Task: estimate the r2SCAN+rVV10 result for the reaction O-H* + GaMe3 → O-GaMe2* + CH4 (GaMe3 = trimethylgallium) at a full inhibitor layer of aniline (bound by aniline + OH* → C6H6N* + H2O; 4.2 per nm²) on a-HfO$_{2}$ (6.7 OH/nm²) (1.19 nm² of surface per supercell) (remark: one patch of a glass that a learned potential made).
Answer: Bader charge of the reacting H atom at the transition state 0.43 e, Bader charge of the reacting Ga atom at the transition state 1.44 e and Bader charge of the reacting C atom at the transition state -0.48 e